Computed values

DFT-HSE06 predicts that TlTaOI4 in C2 has a calculated band gap of 1.3 eV. r2SCAN+rVV10 gives rhombohedral AgCdTeBr in R3m, #160 a volume of 32 Å³ per atom. DFT-r2SCAN gives Y3Pt4Ga2 in C2/m a unscreened plasma energy of free electrons of 3.92 eV, a least unscreened plasma energy over polarisations of 2.90 eV, a lowest plasmon of 13.34 eV, a plasmonic quality −ε1/ε2 at 633 nm of 0.33, a sunlight absorbed by an opaque piece of 40 % and a daylight through a 10 nm film of 35 %. DFT-r2SCAN gives orthorhombic La2Zn3Sn3 in Pmmm, #47 a plasma frequency of 4.84 eV, a rms Fermi velocity of 6.95 ×10⁵ m/s, a resistivity times mean free path of 15.5 ×10⁻¹⁶ Ω m², a lowest plasma frequency of 4.39 eV, a highest plasma frequency of 5.32 eV and a resistivity times mean free path along best axis of 13.4 ×10⁻¹⁶ Ω m². r2SCAN+rVV10 predicts that orthorhombic Ba2InGaS5 in Cmc21, #36 has an electrons per atom (filled shells, Ba 5p) of 6.0, a band centre from the valence band top (filled shells, Ba 5p) of -11.63 eV, an electrons per atom (filled shells, In 5s) of 0.9, a band centre from the valence band top (filled shells, In 5s) of -5.56 eV, an electrons per atom (filled shells, In 5p) of 1.6 and an electrons per atom (filled shells, Ga 4s) of 1.0. DFT-r2SCAN predicts that NiZnP in F-43m has an interband ε2 (0.5 eV) of 20, an interband ε2 (0.75 eV) of 5.6, an interband ε2 (1 eV) of 3.1, an interband ε2 (1.25 eV) of 2.2, an interband ε2 (1.5 eV) of 1.7 and an interband ε2 (2 eV) of 5.6. DFT-r2SCAN gives cubic Ti2CoCu in Fm-3m, #225 an absorption of a small sphere in water (400 to 700 nm) of 13 μm²/μm³ and an absorption of a small sphere in water (700 to 1350 nm) of 7.3 μm²/μm³. DFT-r2SCAN gives monoclinic Ta2Si2O8(SO4) in Cc, #9 an energy of formation of -2.6 eV per atom.